Calculated properties

## surface reaction cyclo[CH2CHCHCHCHCH](ads) → C6H6(ads) + H(ads) on Rh(100)
optB88-vdW//rev-vdW-DF2 results
remark: not checked against measurements
reaction energy E_rxn, non-interacting separate adsorbates: -0.77 eV

## surface reaction CHCHCCHCH_ads → CHCHCCHC_ads + H_ads on single-crystal Ir(100)
RPBE//rev-vdW-DF2 results
remark: not checked against measurements
reaction energy E_rxn, non-interacting separate adsorbates: 0.50 eV

## surface reaction SiBrI2(a) → SiBrI(a) + I(a) on the Si termination of HfSi(210) (unit cell axes b < c < a)
rev-vdW-DF2 results
remark: not checked against measurements
reaction energy E_rxn, non-interacting separate adsorbates: -0.36 eV

## bond-breaking step HCHO* → CH2* + oxygen adatom on ruthenium (0001) with a preadsorbed PF3 density of 2.9 nm⁻², A = 1.02 nm²
r2SCAN+rVV10//rev-vdW-DF2 results
remark: not checked against measurements
reaction energy E_rxn, non-interacting separate adsorbates: -1.19 eV

## cyclo[CCCCHCH]* -> CCHCHCC* on Si/Ti-terminated Ti5Si3(0001)
optB88-vdW//rev-vdW-DF2 results
remark: not checked against measurements; the program warned about an electronic state
reaction energy E_rxn, non-interacting separate adsorbates: 0.86 eV

## the reaction SiCl* → Cl* + Si* on Si-terminated NbSi2(10-12) precovered with 3.9 N per nm², 1.53 nm² cell
r2SCAN+rVV10//rev-vdW-DF2 results
remark: not checked against measurements; the surface itself rearranges; the layer rearranges into a lower form than its reference; the layer has a lower arrangement that the search missed; the search may have missed a lower arrangement of the layer
reaction energy E_rxn, non-interacting separate adsorbates: 0.09 eV

## decomposition of chemisorbed or physisorbed CH3C(CH2)CH3 to surface-bound CH3C(CH2)CH2 and H on Al/Ru-terminated RuAl(110)
rev-vdW-DF2 results
remark: not checked against measurements
reaction energy E_rxn, non-interacting separate adsorbates: -0.46 eV

## CH2CHCH* → CHCHCH* + H* on the Si/Ti-terminated C54-TiSi2(131) surface (lattice parameters a < b < c)
RPBE//rev-vdW-DF2 results
remark: not checked against measurements
reaction energy E_rxn, non-interacting separate adsorbates: 0.28 eV

## amorphous SiO2 with 4.1 OH/nm², reaction O-H* + O-SnCl3* → (O)2SnCl2* + HCl (later ligand exchange; following O-H* + SnCl4 → O-SnCl3* + HCl; the grafted Sn is bonded to one O and one OH of the surface), surface supercell of 1.45 nm²
r2SCAN+rVV10 results
remark: not checked against measurements; one patch of a glass that a learned potential made
energy of reaction to the separated products: 0.98 eV
energy change of reaction up to the adsorbed products: 0.57 eV
desorption energy of the gas-phase product: 0.41 eV

## otherwise H-covered Ge(001)-2×1, reaction GeH2* → Ge* + H2(g) (elimination from an adsorbed fragment; the group's H leaves with one of its own H atoms) bridging neighbouring atoms of two dimers in one row (Ge and Ge), 2.56 nm² cell
ωB97M-V//r2SCAN+rVV10 with a CCSD(T) cluster correction results
remark: not checked against measurements
energy of reaction to the separated products: 0.57 eV
energy change of reaction up to the adsorbed products: 0.55 eV
desorption energy of the gas-phase product: 0.02 eV

## Al(CH3)2* → Al(CH3)* + CH3* on D0₂₃ ZrAl3(110) (Al-terminated)
optB88-vdW//rev-vdW-DF2 results
remark: this method puts whole depositions too far uphill
reaction energy E_rxn, non-interacting separate adsorbates: -0.12 eV

## Si(100)-(2×1) surface with every surface dimer terminated by one F per atom, etch step (*Si)GeF3 → *SiF + GeF2(g) (GeF2 leaving; once the site has reacted with 2 F2; Ge in place of the reacting Si atom), cell area 1.18 nm²
r2SCAN+rVV10 results
remark: this method missed its lab check on desorption
net reaction energy after product desorption: 0.63 eV